First-principles data

1. K4Ge2Te [Fd-3m]: r2SCAN+rVV10 magnetic moment per atom 0.00 μB per atom
2. Zr2Pt2InSb [P-4m2, #115]: r²SCAN magnetic moment per atom 0.00 μB per atom
3. Pd11Ag24I [Cm, #8]: r²SCAN magnetic moment per atom 0.00 μB per atom
4. Ba3BeO4 [R-3c]: r2SCAN+rVV10 magnetic moment per atom 0.00 μB per atom
5. Mg15Ti16OsO48 [R3, #146]: r²SCAN magnetic moment per atom 0.00 μB per atom
6. Cu(NH3)2Br [C2/c, #15]: r2SCAN+rVV10 magnetic moment per atom 0.00 μB per atom
7. ZnIn3S4 [P3m1, #156]: r2SCAN+rVV10 magnetic moment per atom 0.00 μB per atom
8. Ca4GeSe5 [P21/m]: r2SCAN+rVV10 magnetic moment per atom 0.00 μB per atom
9. WTeF4 [I4mm, #107]: r2SCAN+rVV10 magnetic moment per atom 0.00 μB per atom
10. Mg8AlTe6Se3 [P1, #1]: HSEsol magnetic moment per atom 0.00 μB per atom
11. Cs2PdO2 [I4/mmm, #139]: r2SCAN+rVV10 magnetic moment per atom 0.00 μB per atom
12. Ti4RuSe8 [P-3m1]: r²SCAN magnetic moment per atom 0.00 μB per atom
13. KAu3Pb6 [P21/m, #11]: r²SCAN magnetic moment per atom 0.00 μB per atom
14. Mg6Cd4Ti8O9 [P-3m1, #164]: r²SCAN magnetic moment per atom 0.00 μB per atom
15. CaBi2O6 [P321]: r²SCAN magnetic moment per atom 0.00 μB per atom
16. PtSe4 [P21/c]: r2SCAN+D4 magnetic moment per atom 0.00 μB per atom